Computed values

Q: What does rev-vdW-DF2 give for InMe3 adsorbed on bare θ-TaN(0001), ending in Ta (non-dissociative adsorption, θ = 1.12 nm⁻²) (remark: the surface is metastable, as it has a lower form; at best metastable, as a reacted form is lower in r2SCAN+rVV10)?
A: The shortest bond from adsorbate C to surface Ta is 2.82 Å.